At the HSE06 hybrid DFT level, BaLaNiBiO₆ [Cm, No. 8] shows a calculated widest band gap in the vicinity of the Fermi level of 0.424 eV and a calculated gap between the highest occupied and lowest unoccupied levels of 0.424 eV.